First-principles data

Within r2SCAN+rVV10, the (110) face of ThSi (thorium monosilicide) (I41/amd) is found to have a vacuum work function of 3.42 eV.
Within r2SCAN meta-GGA, V2GeP3 (Cm) is found to have a formation energy of -0.49 eV/atom.
Within r2SCAN+rVV10, CrB-type yttrium monosilicide(111) surface (Cmcm) is found to have a surface energy γ of 1.33 J m-2.
Within r2SCAN meta-GGA, RhAuZn (Pmma) is found to have a cell volume per atom of 14.9 Å³ per atom.